Simulation summary

crystal & case & method & remark & +1/0 CTL relative to the InAs VBM [eV] \\
\hline
near-interfacial As vacancy in the HfO$_{2}$/InAs(001) heterostructure (In-terminated substrate) & 1.9 Å into the InAs from interface 1, the upper cation-terminated (001) face of InAs against HfO2, at a site bonded to 4 In & HISS & one site in one model; one charge is only metastable; not converged with the cell's size; the same calculation in HSE06 missed its lab check & 0.96 \\